DFT results

According to DFT-r2SCAN, an In-on-Hg substitution (InHg) in Ba2Hg [I4/mmm, tetragonal] (substitution level 1/9) has a density of states within about 0.4 eV of the Fermi energy of 0.889 states/eV per atom.
At the HSE12s level, Cu3Ni2Ru [Pm, monoclinic] shows a density of states within about 0.4 eV of the Fermi energy of 0.478 states/eV per atom.
According to DFT-HSE06, a W-on-Mo substitution (WMo) (14-fold site) in Cr4Mo5 [I4/mmm, tetragonal] (x_W = 10%) has a density of states within about 0.4 eV of the Fermi energy of 0.467 states/eV per atom.
According to DFT-HSE06, a Re-on-Sc substitution (ReSc) in CSc2 [P-3m1, trigonal] (substitution level 1/18) has a density of states within about 0.4 eV of the Fermi energy of 0.496 states/eV per atom.
At the HISS level, Cd substituting for Al (site 1 of 3) in FeAl6 [Cmcm] (1 in 24) shows a density of states within about 0.4 eV of the Fermi energy of 0.225 states/eV per atom.
According to DFT-HSE06, K8Na3Tl13 [R-3m, rhombohedral] has a density of states within about 0.4 eV of the Fermi energy of 0.387 states/eV per atom.
According to GAM, C6Mn23 [Fm-3m, cubic] (remark: doubtful) has a density of states within about 0.4 eV of the Fermi energy of 0.913 states/eV per atom, a spin polarization near E_F of 5.21 % and a maximum atom-resolved spin moment of 2.996 Bohr magnetons.
According to HISS+SOC, Nb2Si2W [P4/mbm, tetragonal] has a density of states within about 0.4 eV of the Fermi energy of 0.416 states/eV per atom.
According to DFT-PBEsol, Fe4Ni2Pt3 [C2/m, monoclinic] has a density of states within about 0.4 eV of the Fermi energy of 0.891 states/eV per atom, a spin polarization near E_F of -32.43 % and a maximum atom-resolved spin moment of 2.779 Bohr magnetons.
According to HISS, a neutral missing La atom (VLa) (site 1 of 2) in La8Sn5Te [I-4, tetragonal] (28-atom simulation cell) has a density of states within about 0.4 eV of the Fermi energy of 0.455 states/eV per atom.
At the DFT-HSE06 level, a neutral Al vacancy (site 1 of 2) in V12MnAl3 [Pmmm] (32-atom cell) shows a density of states within about 0.4 eV of the Fermi energy of 0.835 states/eV per atom.
According to DFT-r2SCAN, a N-on-C substitution (N_C) in C2PSV4 [P-6m2, hexagonal] (substitution level 1/8) has a density of states within about 0.4 eV of the Fermi energy of 0.610 states/eV per atom.